crystal & symmetry & case & method & remark & result \\
\hline
monoclinic hafnium(IV) oxide & - & substitutional lead impurity at the hafnium site, total spin moment of 1 μB in the -1 charge state and 0 μB in the -2 charge state & DD-r2SCAN & one charge is never the lowest (negative U); such barriers missed their lab check, and real ones can be far lower & classical capture barrier from the configuration-coordinate curves (electron capture at charge -1) 0.91 eV; Marcus capture barrier (electron capture at charge -1) 0.89 eV \\
alpha-gallium mononitride & - & pair made of a vacant nitrogen site and hydrogen at an interstitial site, total spin moment of 0 μB in the +2 charge state and 1 μB in the +1 charge state & DD-r2SCAN & one charge is never the lowest (negative U); one vibration describes it poorly; from an extrapolated curve; such barriers missed their lab check, and real ones can be far lower & classical capture barrier from the configuration-coordinate curves (electron capture at charge +2) 0.01 eV; Marcus capture barrier (electron capture at charge +2) 0.01 eV; Marcus capture barrier (hole capture at charge +1) 0.47 eV \\
beta-Si3N4 & P63/m & Re on Si's site, net spin 0 μB at charge -1 and 1 μB at charge -2, in a metastable form at charge -2 & DD-r2SCAN & one charge is never the lowest (negative U); from an extrapolated curve; such barriers missed their lab check, and real ones can be far lower & classical capture barrier from the configuration-coordinate curves (electron capture at charge -1) 0.13 eV \\